DFT results

Formula & Symmetry & System & Functional & Remark & Result & measured \\
\hline
gallium nitride (GaN) & - & defect pair of an Al substitutional on Ga and a F interstitial, most favourable atomic arrangement for each defect charge & r²SCAN & not checked against measurements & lowest eigenvalue of the elastic dipole tensor in charge state -1, with the Fermi level at the VBM (positive for lattice expansion) 5.3 eV; second-largest principal value of the elastic dipole tensor P$_{ij}$ at q = -1 with the Fermi level at the valence band edge (positive sign for expansion) 7.1 eV; P$_{1}$ in the -1 charge state for E$_{F}$ = E$_{v}$ (elastic dipole principal values ordered P$_{1}$ ≥ P$_{2}$ ≥ P$_{3}$, positive for dilatation of the crystal) 10.3 eV & - \\
hydrolytic cleavage of the tantalum–oxygen bond of the Ta$_{2}$O$_{5}$ model compound TaO(OH)$_{2}$-OTaO(OH)$_{2}$ by H$_{3}$O⁺ in aqueous acid & - & 6 additional explicit water molecules, 1 M etchant, hydrolysis & ωB97M-V/C-PCM//B3LYP-D4 & this method missed its lab check; the metal has fewer neighbors than in many solids, so may react far more easily than its film; the metal may hold too few waters; ωB97M-V's barriers on metals are below measured ones; forms with a further bridge, which can be much lower, were left out & Gibbs free energy barrier at 25 °C (largest rise from the reactants or any preceding minimum) 130.9 kJ mol⁻¹; log10 of the per-bond transition state theory rate in s⁻¹ at 25 °C in 1 M etchant -10.1 & - \\
BH$_{2}$N(C(CH$_{3}$)(NCH(CH$_{3}$)$_{2}$))(CH(CH$_{3}$)$_{2}$) surface species on Cu(111) & - & - & optB88-vdW//rev-vdW-DF2 & the same calculation in rev-vdW-DF2 missed its lab check & adsorption energy E$_{ads}$ (negative = bound) -1.14 eV; formation energy (gas-phase reference states: BH$_{3}$, NH$_{3}$, CH$_{4}$, H$_{2}$) 4.05 eV & - \\
Hf$_{3}$Ir$_{5}$B$_{2}$ & P4/mbm & after r2SCAN structural relaxation & r2SCAN + Boltzmann transport with a constant mean free path & this method missed its lab check; a component's sign depends on the scattering that is assumed; so anisotropic that a polycrystal's value can lie far from the mean; numerically unsure, as it hardly conducts in one direction & normal Hall coefficient at 295 K (low field along a, negative for n-type conduction) -1.11 ×10⁻¹⁰ m³/C; R$_{H}$ (ordinary, B → 0, B ∥ c, T = 295 K, negative if electron-like) -161 ×10⁻¹⁰ m³/C; ordinary Hall effect (OHE) coefficient averaged over orientations at 295 K (weak field, negative for electrons) -54.3 ×10⁻¹⁰ m³/C & - \\
amorphous HfO2 with 6.7 OH per nm² & - & hexamethyldisilazane adsorbed, 1.19 nm² cell & transition-state theory on rev-vdW-DF2//r2SCAN+rVV10 & not checked against measurements; one patch of a glass that a learned potential made & Arrhenius activation energy of molecular desorption at 250 °C 0.83 eV; log10(k$_{des}$/s⁻¹) for molecular desorption at 150 °C 9.1; log10(k$_{des}$/s⁻¹) for molecular desorption at 250 °C 11.0; log10(k$_{des}$/s⁻¹) for molecular desorption at 350 °C 12.3; log10(k$_{des}$/s⁻¹) for molecular desorption at 450 °C 13.2 & - \\
reaction CO* → C* + O* on Al-terminated θ-CuAl2(001) precovered with 10.9 O per nm² & - & surface cell area 1.46 nm² & r2SCAN+rVV10//rev-vdW-DF2 & the same calculation in rev-vdW-DF2 missed its lab check on clean surfaces' barriers; the surface itself rearranges; the layer rearranges into a higher form than its reference, and a lower one may exist; an adsorbed state may be short-lived; the layer has a lower arrangement that the search missed; the saddle has no imaginary mode on a rigid slab; may include a further rebuilding of the surface; the saddle is mainly another motion than the bond's breaking & E$_{TS}$ − E$_{IS}$, with the adsorbed reactant as initial state 0.52 eV & - \\
step in which adsorbed AlH(CH$_{3}$)$_{2}$Cl and adsorbed Rh(PF$_{3}$)$_{2}$ react to give adsorbed Al(CH$_{3}$)$_{2}$Cl and adsorbed RhH(PF$_{3}$)$_{2}$ on Al/Rh-terminated RhAl(110) & - & - & RPBE//rev-vdW-DF2 & a bond is so stretched that an adsorbate may be little more than its pieces; the barrier may be far too high, as the path may not begin at the reactant's lowest pose; only an estimate, as no saddle converged & transition-state energy relative to the separately adsorbed reactants 1.80 eV & - \\
rock-salt titanium carbide & Fm$\bar{3}$m & Ni substitutional on Ti & r²SCAN & not checked against measurements & principal value of the isotropic elastic dipole tensor, P (positive = expansive) -4.8 eV & - \\
reaction Ir(acac)(CO)* → Ir(acac)* + CO* on Si-terminated IrSi(011) (axes b < a < c) & - & acac: acetylacetonate & RPBE//rev-vdW-DF2 & this method puts whole depositions too far uphill & ΔE$_{rxn}$ (species adsorbed separately) 0.81 eV & - \\
8-formula-unit BaZrO$_{3}$ perovskite supercell with 1 Ca substituted for Ba & - & stress-free, space group Pm, pseudocubic axes a ≤ b ≤ c, single domain at 0 K and fixed strain & PBEsol & the same calculation in r2SCAN+rVV10 missed its lab check; the cell is polar, so this may be a frozen ferroelectric's response & average static dielectric constant 50.0; ε$_{s}$ along a 52.6; zero-frequency dielectric constant for E ∥ b 52.5; static dielectric tensor component ε$_{cc}$ 45.1 & - \\
4H-silicon carbide & - & Au substitutional on C, 4H, hexagonal carbon site, +1 charge state, defect density 1e20 cm⁻³, electron-phonon scattering neglected, isotropic average & r2SCAN + T-matrix and Boltzmann transport & this method missed its lab check on dopants that give free carriers & κ$_{lat}$ at 300 K with the defects modeled as pure mass disorder 131 W/m-K & - \\
pair of neutral Kr and Cs atoms in vacuum & - & lowest electronic state obtained, classical binary collision, repulsive part of the potential only, energy in the centre-of-mass frame & scalar-relativistic ωB97M-V & not checked against measurements & transport cross section at 100 eV 6.13 Å²; transport cross section at 300 eV 3.58 Å²; transport cross section at 1000 eV 1.88 Å²; transport cross section at 3000 eV 0.979 Å² & - \\
AlH3(N(CH3)3) adsorbed on Mo(110) precovered with 5.3 Br per nm² & - & 1.12 nm² cell & r2SCAN+rVV10//rev-vdW-DF2 & the same calculation in rev-vdW-DF2 missed its lab check on clean surfaces; the layer rearranges into a higher form than its reference, and a lower one may exist; it may split as it lands & adsorption energy E$_{ads}$ (negative = bound) -3.27 eV & - \\
removal of one neutral bromine atom from gaseous CF$_{2}$Br$_{2}$⁻ to leave CF$_{2}$Br⁻ & - & - & ωB97M-V//ωB97X-D3(BJ) & not checked against measurements & dissociation energy D_0 1.53 eV & - \\
native cobalt oxide, modelled as wurtzite CoO(0001) with 5.7 bridging OH/nm² & - & reaction HfCl4 → HfCl3* + Cl*, 1.40 nm² supercell & HSE06-D3(BJ)//r2SCAN+rVV10 & r2SCAN+rVV10 missed its lab check on barriers & ΔE$_{TS}$ (vs. separated reactants) -2.97 eV & - \\
Ru(chd)(CO)3 adsorbed on Ru/Si-terminated CsCl-type RuSi(110) precovered with 12.9 Si per nm² & - & 1.7 nm² cell, chd: 1,3-cyclohexadiene & rev-vdW-DF2 & - & longest Ru-C bond length in the adsorbate 2.24 angstrom; longest C-C bond length in the adsorbate 1.54 angstrom; longest C-O bond length in the adsorbate 1.16 angstrom & - \\
amorphous In-Ga-Zn-O (In:Ga:Zn = 1:1:2) & - & Zn atom (bonded to 4 O; 2.74 Å from the defect) at an O vacancy (charge +2; the missing O was bonded to 2 In and 2 Zn; nearest metals Zn at 2.1 Å, In at 2.1 Å, In at 2.5 Å, Zn at 2.7 Å and Zn at 3.3 Å) & LAK on r2SCAN geometries & such values missed their lab check; a learned potential made the glass & ⁶⁷Zn quadrupole coupling constant (C_Q) 25.3 MHz & - \\
gaseous Ru(acac)2(CO) & - & name: bis(acetylacetonato)(carbonyl)ruthenium & binary-encounter-Bethe (BEB) theory on Hartree-Fock orbitals with an ωB97M-V threshold & not checked against measurements; Hartree-Fock's electronic state may differ from DFT's & Maxwellian EII rate coefficient at kT_e = 2 eV 1e-15 m³/s; Maxwellian EII rate coefficient at kT_e = 3 eV 6.7e-15 m³/s; Maxwellian EII rate coefficient at kT_e = 5 eV 4.1e-14 m³/s; Maxwellian EII rate coefficient at kT_e = 10 eV 2.2e-13 m³/s & - \\
HfBe$_{2}$ & P6/mmm & - & PBEsol & the lattice has imaginary phonons at 295 K in one or more functionals & a-axis length 3.7601 angstrom; lattice parameter c 3.1434 angstrom & a = 3.787, c = 3.159 Å (AlB2 type) \\
AlN in the NaCl (B1) structure containing 16.7% yttrium on the metal sites & - & unstressed, disorder represented by a single Al$_{40}$Y$_{8}$N$_{48}$ quasirandom cell & r²SCAN & not checked against measurements & a-axis lattice parameter 4.236 angstrom & - \\
α-cristobalite SiO$_{2}$(101) surface with 4.9 single silanols/nm² & - & etch step (*CH2)(*O)2SiF + HF(g) + H2O(g) → (*CH2)(*O)SiF2 + *OH + H2O(g) (HF breaking the Si-O back bond, with H2O as the proton's relay; CH2 in place of one of the site's O neighbours), 1.63 nm² surface cell & r2SCAN+rVV10 & not checked against measurements; a better way to the gas may need less & desorption energy E$_{des}$ of the volatile product 0.56 eV & - \\
a Si dangling bond (backed by three Si) with added SH near the interface of HfO2 on Si(001) & - & 0.6 Å into the Si from interface 1, the upper (001) face of Si against HfO2 & r²SCAN & one site in one model; the site was built around H, so may be tight; a lower structure may be missing; not checked against measurements & binding energy with respect to a gas-phase SH radical, positive when bound, with charge q = 0 before and after 2.26 eV; binding energy (positive if bound) relative to a free SH radical (Fermi level at the VBM of Si) 2.26 eV; binding energy (positive if bound) relative to a free SH radical (Fermi level at mid-gap of Si) 2.26 eV; binding energy (positive if bound) relative to a free SH radical (Fermi level at the CBM of Si) 2.13 eV & - \\
amorphous Ga-Zn oxide (Ga:Zn = 1:5) & - & O atom (bonded to 4 Zn; 3.39 Å from the defect) at interstitial H (charge -1; as a hydroxyl; nearest metals Zn at 2.4 Å, Zn at 2.4 Å, Zn at 2.6 Å, Zn at 2.6 Å and Zn at 2.7 Å) & HSE06 on r2SCAN geometries & such values missed their lab check; a learned potential made the glass; metals trap two of the electrons, and in HSE06 such forms are almost never as stable as charge +1; includes a lasting rearrangement of the glass & ¹⁷O quadrupole coupling C_Q (eQV_zz/h) 4.59 MHz & - \\
bare Ge(100), with buckled dimers (p(2×2)) & - & surface Ge atom (bonded to 3 Ge, and to Cl of the adsorbate; 0.5 Å below the adsorbate-free surface's top heavy atom) beside the adsorbed product of the step MoO2Cl2 → MoO2Cl* + Cl*, coverage 0.78 per nm² & r2SCAN on r2SCAN+rVV10 geometries & the product may have lower forms & Bader atomic charge q(Ge) in the electronic ground state 0.45 e; Bader charge on core-ionised Ge, counting the hole's positive charge 0.20 e & - \\